Simulation summary

α-cristobalite SiO2(101) with 4.9 single Si-OH groups per nm², reaction O-AlMe2* + H → O-AlMe* + CH4 (ligand's removal by a hydrogen atom; following O-H* + AlMe3 → O-AlMe2* + CH4; the grafted Al is bonded to one O and one OH of the surface), lateral cell area of 1.63 nm² by ωB97M-V//r²SCAN+rVV10 (remark: not checked against measurements) → activation energy with respect to the adsorbed reactant 0.89 eV, relative energy of the transition state (zero = separated reactants) 0.95 eV, barrier for the back reaction of the adsorbed products 1.90 eV, max(E_j − E_i) over all states i and later states j of the reaction path, including the desorbed state 0.95 eV
Si(100)-(2×1) with H-Si-Si-H surface dimers (one H per dimer atom), reaction Si-H* + HfCp2Cl2 → Si-Hf(C5H5)Cl2* + CpH (HfCp2Cl2 = dichlorobis(cyclopentadienyl)hafnium), slab cell with a surface area of 1.18 nm² by optB88-vdW//r²SCAN+rVV10 (remark: r2SCAN+rVV10 missed its lab check on barriers) → energy barrier with respect to the adsorbed state 2.09 eV, ΔE_TS (vs. separated reactants) 1.36 eV
H/Si(001)-(2×1) with one subsurface Ge atom under the active site, reaction H* + H* → H2(g) (recombinative desorption) at neighbouring atoms of two dimers in one row (Si-H and Si-H), lateral cell area of 2.36 nm² by RPBE//r²SCAN+rVV10 (remark: r2SCAN+rVV10 missed its lab check on barriers) → activation energy E_a 2.12 eV, barrier for the back reaction of the adsorbed products 0.00 eV, max(E_j − E_i) over all states i and later states j of the reaction path, including the desorbed state 2.12 eV
(0001) face of beta-Si3N4 carrying 6.0 NH2 and 6.0 NH groups per square nanometer, etch step (*N)SiF3 + H2(g) → *NH + SiHF3(g) (H2 breaking the last Si-N back bond; once the site has reacted with 2 HF; the site also has a dative bond), 1.50 nm² slab model by RPBE//r²SCAN+rVV10 (remark: r2SCAN+rVV10 missed its lab check on barriers; the reference surface relaxed to a lower form) → reaction barrier measured from the adsorbed initial state 1.91 eV, transition state energy E_TS referenced to the free reactants 1.94 eV, transition-state energy relative to the adsorbed products 1.83 eV